Simulation summary

r2SCAN gives Ta2NbSiC4 (P3m1) a volume of 13 Å³/atom. BEEF-vdW predicts that calcium diphosphate (Ca2P2O7) (C2/m, No. 12) has a hole mass (harmonic mean over directions) of 2.759 m_e, a shear modulus (Hill average) of 43.92 GPa, a Young's modulus (Hill average) of 112.5 GPa, a Poisson's ratio (Hill average) of 0.281 and a longitudinal speed of sound in a polycrystal of 7.143 km/s. rev-vdW-DF2 predicts that Hg2Zn5STe6 (R3m, No. 160) (remark: doubtful: it includes the strain energy of another functional's geometry) has an energy of formation of -0.3 eV/atom. HSE06 gives Ca2Cu3Si (R-3m, No. 166) a lowest optical phonon at the zone centre (negative if imaginary) of 95.07 cm⁻¹. HSE06 predicts that LuAuGe (P63mc, No. 186) (uniaxially strained by -1% along [1-100]) has a density of states within about 0.2 eV of the Fermi level of 0.114 states/eV per atom. LDA predicts that Al3P2As (I-4m2, No. 119) has a lowest optical phonon at the zone centre (negative if imaginary) of 103.5 cm⁻¹. MN15 gives 4H-zinc sulphide a calculated band gap of 4.9 eV. As measured, it has a band gap of 3.85 eV (4H). PET-OMAD-S (machine-learned potential) predicts that AlSiCN (P3m1, No. 156) (uniaxially strained by -0.8% along [11-20]) has a volume of 10 Å³/atom. r2SCAN predicts that Sn2Ge5Si (P3m1, No. 156) has a lowest optical phonon at the zone centre (negative if imaginary) of 44.04 cm⁻¹. LDA predicts that rhombohedral nickel carbide (remark: doubtful: it includes the strain energy of another functional's geometry) has an energy of formation of 0.0 eV/atom. Experimentally, Ni3C (hexagonal, R-3c) has a formation enthalpy of 36 kJ/mol, or 0.0933 eV/atom (298 K). PBEsol predicts that BaLa2Hg3 (P4/mmm) (remark: without LO-TO splitting) has a top optical phonon of 92 cm-1. PBEsol gives TaWRu3Co3 (P4mm, No. 99) a density of states within about 0.2 eV of the Fermi level of 0.879 states/eV per atom, a shear modulus (Hill average) of 157.5 GPa, a Young's modulus (Hill average) of 402.4 GPa, an elastic constant C11 of 442.5 GPa, an elastic constant C12 of 231.9 GPa and an elastic constant C13 of 232.9 GPa. vdW-DF3-opt1 predicts that Sc2FeCuCo4C2 (I4/mmm) (at 2 GPa) has a volume of 11 Å³/atom. N12 predicts that GaIn2B2As5 (Cm, No. 8) (remark: doubtful: the gap is so narrow that the bands may be inverted) has a mean electron mass of 0.24 m_e. r2SCAN predicts that Ca2SrTi2O7 (I4/mmm, No. 139) has a density of 4.251 g/cm³, a mean distance to the nearest neighbour of 2.052 Å, a lattice constant a of 3.869 Å, a lattice constant c of 19.60 Å and a mean distance from the Ti site to its 6 nearest neighbours of 1.944 Å. PBEsol gives In3Al3PAs5 (P3m1, No. 156) (remark: without LO-TO splitting) a top optical phonon of 423 cm-1.